DFT results

monoclinic ZrTiSi₄ (P2₁/m) / DFT (PBEsol) / D(E) averaged from about 0.4 eV below to about 0.4 eV above E_F: 0.285 states/eV per atom
trigonal TiTaNb₄N₆ (P3m1), C_N (site 1 of 6), dopant: C, 16.7% / r2SCAN meta-GGA / D(E) averaged from about 0.4 eV below to about 0.4 eV above E_F: 0.335 states/eV per atom
monoclinic HfTiSe₄(010) surface (P2₁/m), film thickness 7.7 Å / MACE-MPA-0 (machine-learned potential) / surface energy σ: 0.26 J/m2
orthorhombic VPtNi(110) surface (Pmmm), film thickness 4.3 Å / r2SCAN meta-GGA / vacuum work function: 4.90 eV